| Formula | Space group | System | Functional | Result |
|---|---|---|---|---|
| HfPtS3Te | P3m1, no. 156 | on the lattice of HfSnS3Te | r2SCAN+SOC | theoretical E_g^dir 1.048 eV |
| yttrium lutetium oxide YLuO3 | R-3c, no. 167 | - | PBEsol | theoretical E_g^dir 2.985 eV |
| Ca3GeO5 | P-43m, no. 215 | - | HSE06 | theoretical E_g^dir 4.154 eV; directional harmonic mean hole mass ⟨1/m_h*⟩⁻¹ 2.089 m0 |
| sodium tantalum sulfide NaTaS3 | Pnma, no. 62 | at 3 GPa | HSE06 | theoretical E_g^dir 0.303 eV |